Ru_Sn in tetragonal rutile SnO2 (charge +1, spin 3/2, about D2h symmetry, nucleus: Ru with 6 O at 1.95 to 1.98 Å, part of the defect and with the most spin) was studied in r²SCAN on HSE06 geometries, where its Voronoi spin population of the atom equals 2.059 electrons.
Within ωB97M-V/SMD//B3LYP-D4, the second intermediate in the aqueous cleavage of the Si-C bond of SiF3-CH2Si(OH)3 (a cluster model of SiC or SiCO) by F⁻ (3 further explicit waters, etchant at 1 mol/L, associative path; at this point: adduct) is found to have a WBI(Si–C_leaving) of 0.67, an IAO charge on the central Si atom of 1.89 e, a partial charge on the leaving carbon from intrinsic atomic orbital analysis of -1.18 e and a Si-O Wiberg bond order (new bond) of 0.35.
Within r²SCAN+rVV10, a loss peak (mostly the O-H stretch of weakly hydrogen-bonded OH bonded to Si) in the infrared difference spectrum (after less before, reacting groups only, field normal to the surface, 20 cm-1 line width) of the step Ge-O-H* + HfCl4 → Ge-O-HfCl3* + HCl (earlier: GeCl4 binds at O-H and loses Cl as HCl, then H2O replaces the grafted group's Cl with OH, releasing HCl (three times)) on α-cristobalite SiO2(101) with 4.9 single silanols per nm² (1.6 nm² cell) (remark: such values missed their lab check in r2SCAN+rVV10; the product may have lower forms) is found to have a harmonic frequency of 3694 cm⁻¹.
The ligand transfer F* + BI3 → I* + BFI2, which hands I to a top Zn atom (originally bonded to 4 F and 1 O) on fluorinated wurtzite ZnO (10-10) surface with an F coverage of 11.9 nm⁻² (1.34 nm² cell) was studied in RPBE//r²SCAN+rVV10 (remark: not checked against measurements; the product has a lower form; the surface is metastable, as it has a lower form), where its ΔEr from isolated reactants to desorbed products equals -0.08 eV and its product desorption energy equals -0.20 eV.
Cl_C in B4C [Cm] (on the 2a site with 4 B neighbours at a mean 1.56 Å) was studied in r2SCAN meta-GGA (remark: a lower state may be missing), where its number of unpaired electrons in the +1 charge state equals 0.0.
Within BEEF-vdW on rescaled rev-vdW-DF2 geometries, Sc in place of one Co atom in the top plane of the ferromagnetic Co(0001) surface (remark: the same calculation in rev-vdW-DF2 missed its lab check on pure metals) is found to have a Sc_Co defect formation energy (μ_Sc from solid Sc, μ_Co from ferromagnetic bulk Co) of -1.01 eV and an impurity segregation energy, E(this site) − E(same site type 4.0 Å deep) of -1.14 eV.
Within r²SCAN+rVV10, the removal of one surface atom as CF4(g) on 4H-SiC(000-1) with each top C singly capped by H, 9.2 H per nm² of which are replaced by F (0.98 nm² cell) (remark: not checked against measurements; a rebuilt layer, which a real surface needn't reach; an upper bound; on the hexagonally stacked one of this polytype's two terraces; this coverage is unstable against its neighbours, or a lower structure was missed) is found to have an E_removal (easiest site found, any ligands from the surface) of 14.26 eV.
Within DD-PBE0, self-trapped holes (a peroxide at charge +2) in amorphous Ga-Zn oxide (Ga:Zn = 1:5) (on atoms within a few Å of an O site at the top of the valence band, originally bonded to Zn at 1.90 Å, Zn at 1.98 Å, Zn at 1.98 Å, Zn at 2.01 Å, Fermi level at the conduction band minimum, against the perfect film) (remark: a learned potential made the glass; not checked against measurements, and a related check on crystals missed; a single hole may be bound too weakly; one site in one model; includes a lasting rearrangement of the glass) is found to have a formation energy in charge state +1 of 2.73 eV.
Within r²SCAN+rVV10, the etch step *Pd + *F → PdF(g) (the Pd is an adatom, and takes F from the terrace) on Pd(111) with a terrace F coverage of 1.0 nm⁻² (1.05 nm² cell) (remark: r2SCAN+rVV10's magnetism here may be an artefact) is found to have an atomic charge of the reacting F atom at the transition state from Bader analysis of -0.67 e.
Within PBEsol on r²SCAN+rVV10 geometries, a vacuum-separated Hf0.5Zr0.5O2 (101) slab containing 6 cation planes and constructed from the tetragonal structure (space group P42/nmc) (indexed on a 3.6 × 3.6 × 5.2 Å cell, Hf and Zr in alternate planes, bare, doped with 2 Nd for Hf and 1 O vacancy per 45 Å² cell, dopants in the middle layers) (remark: not checked against measurements; includes the doped film's leaving its phase) is found to have a solution energy of Nd taking up hexagonal Nd2O3 and giving off monoclinic HfO2 of -0.525 eV per Nd and a magnitude of the change in the vacuum-level step ΔE_vac due to doping of 0.38 eV.
gaseous CoCl(OH) (name: chloro(hydroxo)cobalt) was studied in binary-encounter-Bethe (BEB) theory on Hartree-Fock orbitals with an ωB97M-V threshold (remark: not checked against measurements), where its Maxwellian EII rate coefficient at kT_e = 2 eV equals 1.1e-16 m³/s, its Maxwellian EII rate coefficient at kT_e = 3 eV equals 1.1e-15 m³/s, its Maxwellian EII rate coefficient at kT_e = 5 eV equals 8.5e-15 m³/s and its Maxwellian EII rate coefficient at kT_e = 10 eV equals 4.8e-14 m³/s.
An O atom (bonded to 4 In; 3.85 Å from the defect) at interstitial H (charge +1; as a hydroxyl; nearest metals Zn at 2.5 Å, In at 2.6 Å, In at 2.7 Å, In at 2.9 Å and In at 3.1 Å) in amorphous indium zinc oxide with an atomic In:Zn ratio of 5:1 was studied in r2SCAN meta-GGA (remark: not checked against measurements; a learned potential made the glass; without the cell's charged background, about 0.2 eV higher per unit of positive charge; with the core hole its sign may differ), where its O 1s binding energy shift in the initial-state approximation, relative to the O mean in the pristine film equals 0.23 eV and its initial-state oxygen 1s core-electron binding energy minus that of the same atom without the defect equals 0.41 eV.
Within PBEsol on r²SCAN geometries, interstitial Be diffusion in Hf [P63/mmc] (remark: the same calculation in r2SCAN missed its lab check) is found to have a highest saddle-point energy relative to the substitutional solute of 1.82 eV.
O-precovered Ir(111) (3.9 O per nm²) with adsorbed CH2CCHC (1.03 nm² cell) was studied in RPBE//rev-vdW-DF2 (remark: the same calculation in rev-vdW-DF2 missed its lab check on clean surfaces), where its adsorption energy difference from the bare surface (positive if weaker) equals 0.49 eV.
Within r2SCAN meta-GGA, P_i in TiSi2 [Cmcm] (another low site, P takes a site of Si and pushes that atom out, P next to 3 Si and 4 Ti, host Si displaced off the lattice sites, 0.38 Å from the nearest ideal Si site) is found to have a smallest ħω of the three localized P modes in a rigid host lattice of 28 meV, a ħω_2 of P in the frozen host (ω1 ≤ ω2 ≤ ω3) of 35 meV and a highest of the three localised-mode energies of phosphorus (frozen host) of 50 meV.
Within ωB97M-V/SMD//B3LYP-D4, aqueous-phase rupture of the Si–Ge linkage in Si(GeH3)3-GeH3, a cluster mimicking SiGe, by OH⁻ in the presence of N(CH3)4⁺ (3 further explicit waters, etchant at 1 mol/L, its parts already together, associative path) (remark: this method missed its lab check; ωB97M-V's barriers for Ge and SiGe are far above those from measured etch rates) is found to have a ΔE‡_elec(gas) contribution to ΔG‡ (25 °C) of -43.6 kJ mol⁻¹, a solvation contribution to the Gibbs free energy of activation (implicit solvent, 25 °C) of 20.6 kJ mol⁻¹, a ΔZPVE term in ΔG‡ (25 °C) of 8.9 kJ mol⁻¹, a ΔH_therm contribution to ΔG‡(25 °C) of -1.3 kJ mol⁻¹ and an activation entropy term −TΔS‡ at 25 °C of 59.6 kJ mol⁻¹.